HSE06//r²SCAN+rVV10 gives the reaction NH2(surface) + 1/2 F2(g) → F(surface) + 1/2 N2(g) + H2(g) on β-Si₃N₄(0001) carrying NH₂ at 6.0 per nm² and NH at 6.0 per nm², with 4.0 NH₂ per nm² converted to F (1.50 nm^2 surface supercell) (remark: not checked against measurements) a mean reaction energy (from zero up to this coverage) of -2.86 eV.